MACE-MPA-0 (machine-learned potential) run on orthorhombic Fe2Ni in Immm, No. 71, under biaxial strain of -1% in the (010) plane finished: strain-induced change in total energy = 0.938 meV/atom, avg. in-plane stress (+ = tension) = -1.409 GPa
DFT-PBEsol run on tetragonal Sc4ZrN5 in I4/m, No. 87 finished: density of states within about 0.2 eV of the Fermi energy = 0.142 states/eV per atom, Voigt–Reuss–Hill shear modulus = 174.3 GPa, VRH-averaged elastic modulus E = 416.1 GPa, elastic stiffness constant C11 = 459.2 GPa, elastic stiffness constant C12 = 109.9 GPa, elastic stiffness constant C13 = 106.2 GPa
HISS run on orthorhombic Ni3Pd3AgBi in Amm2, No. 38, AFM, alternating (001) planes (remark: doubtful: it includes the strain energy of another functional's geometry) finished: energy with respect to the ferromagnetically initialized state = 200.5 meV per Ni atom
DFT-HSE06 run on tetragonal Pt2NbGe2 in I4/mmm, No. 139 finished: enthalpy of formation = -0.2 eV atom⁻¹